Computed values

ordered Ga$_{0.5}$Al$_{0.5}$N (P3m1, trigonal), +2% (0001) biaxial strain, out-of-plane dimension fixed / DFT-PBEsol / static permittivity 10.0
wurtzite copper iodide / DFT-PBE (remark: doubtful) / static permittivity 7.7; vs expt.: CuI (F-43m): static permittivity = 6.5
orthorhombic tridymite (SiO2) (C2221) / DFT-PBEsol / static permittivity 4.0; vs expt.: SiO2 (amorphous, fused silica): static permittivity = 3.78
half-Heusler TaFeSb (F$\bar{4}$3m, cubic) / DFT-PBEsol / static permittivity 35.6